DFT results

| Formula | System | Method | Remark | Result |
|---|---|---|---|---|
| the aqueous cleavage of the Si-N bond of Si(NH2)2(OH)-NHSiH3 (a cluster model of silicon nitride) by F⁻ with NH4⁺ | 3 further explicit waters, etchant at 1 mol/L, its parts already together, associative path | ωB97M-V/C-PCM//B3LYP-D4 | this method missed its lab check | complexation free energy at 25 °C (reactant complex minus separated reactants) 14.8 kJ mol⁻¹; Gibbs free energy of the first transition state (Si-F bond formation) relative to the separated reactants at 25 °C 52.9 kJ mol⁻¹; ΔG(INT1, adduct) at 25 °C relative to separated reactants 29.3 kJ mol⁻¹; relative Gibbs energy of the adduct INT2 (25 °C, separated reactants as zero) -12.9 kJ mol⁻¹; Int3 adduct free energy vs. free reactants (25 °C) 13.0 kJ mol⁻¹; G_rel of the 4th TS (H transfer, 25 °C, zero at separated reactants) 48.4 kJ mol⁻¹ |
| breaking of the Si-O bond in a cluster model of SiO2, Si(OH)F2-OSiH3, on reaction with NH3 in the aqueous phase | 3 additional explicit water molecules, 1 M etchant, associative mechanism | ωB97M-V/SMD//B3LYP-D4 | this method missed its lab check | complexation free energy at 25 °C (reactant complex minus separated reactants) -2.8 kJ mol⁻¹; Gibbs free energy of the first transition state (Si-N bond formation) relative to the separated reactants at 25 °C 31.4 kJ mol⁻¹; ΔG(INT1, adduct) at 25 °C relative to separated reactants 6.5 kJ mol⁻¹; ΔG(separated reactants → transition state 2) for forming the Si–O bond at 25 °C 37.9 kJ mol⁻¹; relative Gibbs energy of the adduct INT2 (25 °C, separated reactants as zero) 23.2 kJ mol⁻¹; TS3 Gibbs energy vs. free reactants (3 H transfers, 25 °C) 56.3 kJ mol⁻¹ |
| aqueous reaction Hf(OH)3-NHHf(OH)3 + F⁻ (Hf–N cleavage, cluster model of an oxidized Hf nitride surface) | 3 additional explicit waters, etchant concentration 1 mol/L, via initial coordination of the entering group to the metal | r2SCAN-D4/SMD//B3LYP-D4 | this method missed its lab check; includes the metal's uptake of water; the metal may hold too few waters; forms with a further bridge, which can be much lower, were left out | complexation free energy at 25 °C (reactant complex minus separated reactants) -133.1 kJ mol⁻¹; free energy of TS1 (Hf–F formation with H transfer) relative to the isolated reactants at 25 °C -124.7 kJ mol⁻¹; free energy at 25 °C of the intermediate with the bond unbroken and a new non-aqua ligand on the metal centre, relative to the isolated reactants -189.2 kJ mol⁻¹; G(TS2) − G(separated reactants) for the Hf–N bond-breaking step at 25 °C -110.8 kJ mol⁻¹; Gibbs free energy of the product complex relative to the separated reactants at 25 °C -220.6 kJ mol⁻¹ |
| the aqueous cleavage of the Si-O bond of SiF3-OSi(NH2)3 (a cluster model of silicon oxynitride) by water | 3 further explicit waters, in pure water, associative path | ωB97M-V/C-PCM//B3LYP-D4 | this method missed its lab check | complexation free energy at 25 °C (reactant complex minus separated reactants) 29.3 kJ mol⁻¹; Gibbs free energy of the first transition state (Si-O bond formation) relative to the separated reactants at 25 °C 26.1 kJ mol⁻¹; ΔG(INT1, adduct) at 25 °C relative to separated reactants 12.0 kJ mol⁻¹; free energy of the second transition state (2 hydrogen transfers) with respect to the isolated reactants at 25 °C 22.1 kJ mol⁻¹; relative Gibbs energy of the adduct INT2 (25 °C, separated reactants as zero) -20.1 kJ mol⁻¹; Gibbs free energy of TS3 (H transfer) relative to the separated reactants at 25 °C 35.6 kJ mol⁻¹ |
| aqueous cleavage of the B-O bond of B(OH)2-OPO(OH)2 (a cluster model of borophosphosilicate glass) by OH⁻ | 3 additional explicit water molecules, 1 M etchant, associative mechanism | r2SCAN-D4/SMD//B3LYP-D4 | this method missed its lab check | complexation free energy at 25 °C (reactant complex minus separated reactants) -90.3 kJ mol⁻¹; Gibbs free energy of the first transition state (B-O bond formation) relative to the separated reactants at 25 °C -62.3 kJ mol⁻¹; ΔG(INT1, adduct) at 25 °C relative to separated reactants -74.3 kJ mol⁻¹; relative Gibbs energy of the adduct INT2 (25 °C, separated reactants as zero) -78.0 kJ mol⁻¹; G_rel of the 3rd TS (B-O bond-breaking step, T = 25 °C, zero at isolated reactants) -63.0 kJ mol⁻¹; Gibbs free energy of the product complex relative to the separated reactants at 25 °C -103.8 kJ mol⁻¹ |
| aqueous reaction Si(NH2)3-NHSiH3 + HF + H3PO4 (Si–N cleavage, silicon nitride cluster model) | associative mechanism, 3 additional explicit waters, preformed etchant complex at 1 mol/L | r2SCAN-D4/SMD//B3LYP-D4 | this method missed its lab check | complexation free energy at 25 °C (reactant complex minus separated reactants) -24.5 kJ mol⁻¹; ΔG(INT1, adduct) at 25 °C relative to separated reactants -91.4 kJ mol⁻¹; relative Gibbs energy of the adduct INT2 (25 °C, separated reactants as zero) -84.8 kJ mol⁻¹; G(TS3, Si-O forming) − G(separated reactants) at 25 °C -57.3 kJ mol⁻¹; Int3 adduct free energy vs. free reactants (25 °C) -102.5 kJ mol⁻¹; Gibbs free energy of the fourth intermediate (adduct) relative to the separated reactants at 25 °C -134.9 kJ mol⁻¹ |
| Si-O cleavage in SiF3-OPO(OH)2 (cluster model of PSG, etchant: HF, solvent: water) | 3 additional explicit water molecules, 1 M etchant, associative mechanism | LC-ωPBE-D3(BJ)/SMD//B3LYP-D4 | this method missed its lab check | complexation free energy at 25 °C (reactant complex minus separated reactants) -0.3 kJ mol⁻¹; free energy of TS1 (Si–F formation with H transfer) relative to the isolated reactants at 25 °C 2.5 kJ mol⁻¹; ΔG(INT1, adduct) at 25 °C relative to separated reactants -45.0 kJ mol⁻¹; ΔG(separated reactants → transition state 2) for forming the Si–O bond at 25 °C -31.4 kJ mol⁻¹; relative Gibbs energy of the adduct INT2 (25 °C, separated reactants as zero) -55.2 kJ mol⁻¹; Gibbs free energy of TS3 (H transfer) relative to the separated reactants at 25 °C -16.5 kJ mol⁻¹ |
| Si–Cl cleavage reaction of SiH3-Cl with OH⁻ in water | direct mechanism with no adduct intermediate, 3 additional explicit waters, etchant concentration 1 mol/L | ωB97M-V/SMD//B3LYP-D4 | this method missed its lab check | complexation free energy at 25 °C (reactant complex minus separated reactants) 33.0 kJ mol⁻¹; Gibbs free energy of the product complex relative to the separated reactants at 25 °C -91.0 kJ mol⁻¹ |
| OH⁻-induced splitting of the Si–Si linkage in Si(SiH3)2(OH)-SiH3 (a molecular model of silicon) in water with N(CH3)4⁺ present | associative mechanism, 3 additional explicit waters, preformed etchant complex at 1 mol/L | LC-ωPBE-D3(BJ)/SMD//B3LYP-D4 | this method missed its lab check | complexation free energy at 25 °C (reactant complex minus separated reactants) -17.1 kJ mol⁻¹; Gibbs free energy of the first transition state (Si-O bond formation) relative to the separated reactants at 25 °C 36.2 kJ mol⁻¹; ΔG(INT1, adduct) at 25 °C relative to separated reactants 15.1 kJ mol⁻¹; ΔG_TS2 (Si-Si breaking, T = 25 °C, relative to the free reactants) 31.5 kJ mol⁻¹; ΔG(separated reactants → Int2) at 25 °C, with the bond cleaved and a new substituent on the central atom 10.4 kJ mol⁻¹; Gibbs free energy of TS3 (H transfer) relative to the separated reactants at 25 °C 9.8 kJ mol⁻¹ |
| the aqueous cleavage of the Zr-N bond of Zr(OH)3-NHZr(OH)3 (a cluster model of the oxidised surface of a nitride of Zr) by H2O2 (keeping its O-O bond) | 3 further explicit waters, etchant at 1 mol/L, a path on which the metal first binds the new group | LC-ωPBE-D3(BJ)/SMD//B3LYP-D4 | this method missed its lab check; includes the metal's uptake of water; the metal may hold too few waters; forms with a further bridge, which can be much lower, were left out | complexation free energy at 25 °C (reactant complex minus separated reactants) -130.2 kJ mol⁻¹; Gibbs free energy of the first intermediate (bond intact, new non-water ligand on the metal) relative to the separated reactants at 25 °C -142.6 kJ mol⁻¹; free energy of the second transition state (2 hydrogen transfers) with respect to the isolated reactants at 25 °C -90.8 kJ mol⁻¹; ΔG(IM2) relative to isolated reactants (bond unbroken, new metal-bound group other than H₂O, T = 25 °C) -151.2 kJ mol⁻¹; relative Gibbs energy of IM3 (bond unbroken, new non-aqua ligand on the metal center, separated reactants = 0, 25 °C) -154.7 kJ mol⁻¹; Gibbs free energy of the product complex relative to the separated reactants at 25 °C -193.7 kJ mol⁻¹ |
| Zn-O bond cleavage in Zn(OH)(H2O)2-OZn(OH)(H2O)2 (a cluster model for In, Ga, Zn or Sn oxides such as IGZO or ITO) by H2PO4⁻ in aqueous solution | 3 additional explicit waters, etchant concentration 1 mol/L, via initial coordination of the entering group to the metal | LC-ωPBE-D3(BJ)/SMD//B3LYP-D4 | this method missed its lab check; includes the metal's uptake of water; the metal may hold too few waters; forms with a further bridge, which can be much lower, were left out | complexation free energy at 25 °C (reactant complex minus separated reactants) -29.0 kJ mol⁻¹; Gibbs free energy of the first transition state (Zn-O bond formation) relative to the separated reactants at 25 °C -14.9 kJ mol⁻¹; Gibbs free energy of the first intermediate (bond intact, new non-water ligand on the metal) relative to the separated reactants at 25 °C -40.7 kJ mol⁻¹; ΔG(IM2) relative to isolated reactants (bond unbroken, new metal-bound group other than H₂O, T = 25 °C) -38.0 kJ mol⁻¹; G_rel of the 3rd TS (Zn-O bond-breaking step, T = 25 °C, zero at isolated reactants) -14.7 kJ mol⁻¹; Gibbs free energy of the product complex relative to the separated reactants at 25 °C -35.9 kJ mol⁻¹ |
| Si–C scission (cluster: SiF3-CH3, model for: low-k OSG, etchant: aq. OH⁻) | 3 additional explicit water molecules, 1 M etchant, associative mechanism | ωB97M-V/SMD//B3LYP-D4 | this method missed its lab check | complexation free energy at 25 °C (reactant complex minus separated reactants) 31.8 kJ mol⁻¹; free energy of TS1 (Si–O formation with H transfer) relative to the isolated reactants at 25 °C 36.9 kJ mol⁻¹; free energy of the adduct intermediate relative to the isolated reactants at 25 °C -47.0 kJ mol⁻¹; Gibbs energy of the second transition state relative to the separated reactants (Si-O forms, Si-C breaks and H transfer, 25 °C) 93.1 kJ/mol; Gibbs free energy of the product complex relative to the separated reactants at 25 °C -149.4 kJ mol⁻¹ |